DFT results

[ωB97X-D3(BJ)] gas-phase protolysis transition state [TaBr₅···(CH₃)₂NNH₂]‡ leading to Ta(CH₃N(CH₃)NH)Br₄ + HBr, along the singlet reaction coordinate: interatomic distance R(Ta-Br) of the cleaving bond = 2.89 Å, bond order (Mayer) of the Ta–Br bond undergoing cleavage = 0.48, interatomic distance R(H-N) of the cleaving bond = 1.45 Å, bond order (Mayer) of the H–N bond undergoing cleavage = 0.21, forming Ta–N bond length = 2.10 Å, Mayer bond order of the developing tantalum–nitrogen bond = 1.27